Calculated properties

DFT (PBEsol) run on tetragonal NdIrInAl2Ga2 (P-4m2) finished: volume = 19.0 Å³/atom